1. rhombohedral Mo2Si3C5 [R3m], uniaxially strained by -0.5% along [0001]: DFT-HSE06 atomic volume 11.2 Å³ per atom
2. TiRh4Al3 [P4/mmm]: DFT-r2SCAN E_form -1.12 eV/atom
3. monoclinic K3LuBr6 [C2/m]: DFT-PBEsol atomic volume 35.8 Å³ per atom
4. tetragonal BaAg2Pb2 [I4/mmm]: DFT-HSE06 E_form -0.32 eV/atom
5. rhombohedral Ba3SiSeS3O [R3m]: DFT (LDA) E_form -2.13 eV/atom
6. rhombohedral Ga7N3Sb4 [R3]: DFT-HSE06 atomic volume 19.5 Å³ per atom
7. cubic Cs2NaRhCl6 [Fm-3m]: WC atomic volume 26.5 Å³ per atom
8. monoclinic Na2HgTe2 [P21/m]: SG4 E_form -0.43 eV/atom
9. rhombohedral KLi2Sb [R-3m]: PET-OMAD-S+D3(BJ) (machine-learned potential) (remark: doubtful) lattice thermal conductivity at 300 K, averaged over x, y and z 2.969 W m⁻¹ K⁻¹, κ_ph(300 K) perpendicular to the c axis 3.924 W m⁻¹ K⁻¹, κ_ph ∥ c at 300 K 1.061 W m⁻¹ K⁻¹, isotropic average of the lattice thermal conductivity tensor at 300 K in the absence of isotopic disorder 3.030 W m⁻¹ K⁻¹
10. monoclinic Li2CdThTe4 [P2/m]: DFT-PBEsol (remark: without LO-TO splitting) highest-frequency Γ mode without LO–TO splitting 270 cm^-1
11. tetragonal Zn2GeSiN4 [I-4]: DD-RSH-CAM computed lowest direct band-gap energy E_dir 4.583 eV
12. orthorhombic NbPt [Amm2]: r2SCAN+rVV10 computed band gap E_g 0.00 eV [experimental value: NbPt (phase not stated): band gap 0 eV (a metal, no gap)]